At the r2SCAN+U shifted to the HSE06 gap level, Ba$_{2}$MgFe$_{2}$B$_{2}$P$_{4}$O$_{18}$ (P1) shows an onset of direct absorption at 1 per μm of 5.28 eV, a calculated onset above band gap of 1.33 eV, an onset of direct absorption at 10 per μm of 6.91 eV, a direct absorption at 589 nm of 0.00 per μm and an efficiency of an ideal solar cell 0.5 μm thick by direct absorption of 0.0 %. According to r2SCAN shifted to the HSE06 gap, Er$_{5}$Ru$_{2}$O$_{12}$ (C2/m) has a refractive index at long wavelengths of 2.26, an electronic permittivity of 5.10, a refractive index at 589 nm of 2.47, a birefringence at long wavelengths of 0.264, a birefringence at 589 nm of 0.559 and an onset of direct absorption at 1 per μm of 2.46 eV. At the r2SCAN level, SrN2 (P42/mnm) shows a field gradient Vzz (Sr) of 10.9 ×10²¹ V/m², a field gradient's asymmetry (Sr) of 0.99, a quadrupole coupling size (Sr) of 80.1 MHz, a highest NQR line (Sr) of 12.2 MHz, a field gradient Vzz (N) of -0.31 ×10²¹ V/m² and a field gradient's asymmetry (N) of 0.66. At the r2SCAN level, Y$_{3}$Zr$_{3}$NbN$_{8}$ (R-3m) shows an interband ε2 (0.5 eV) of 8.5, an interband ε2 (0.75 eV) of 3.0, an interband ε2 (1 eV) of 4.6, an interband ε2 (1.25 eV) of 3.0, an interband ε2 (1.5 eV) of 1.4 and an interband ε2 (2 eV) of 0.64. At the r2SCAN+rVV10 level, SrInAs (Pnma) shows a sunlight absorbed by an opaque piece of 61 %, a daylight through a 10 nm film of 27 %, a width of hyperbolic range of 0.00 eV and a mean interband ε2 from 800 to 2500 nm of 5.8. At the r2SCAN+rVV10 level, the 121Sb Mössbauer parameters of SnSbTe$_{4}$ (C2/m) shows an isomer shift against InSb (Sb) of -4.31 mm/s, a quadrupole coupling (Sb) of -3.53 mm/s, a field gradient Vzz (Sb) of 8.04 ×10²¹ V/m² and a field gradient's asymmetry (Sb) of 0.13. According to r2SCAN+rVV10, Ba$_{8}$NSe$_{3}$S$_{3}$ (R-3m) has an electrons outside the atoms per formula unit of 0.37. At the r2SCAN+U level, Co$_{2}$Ti$_{3}$V(PO$_{4}$)$_{6}$ (P1) shows a net magnetic moment of 0.08 μB/atom.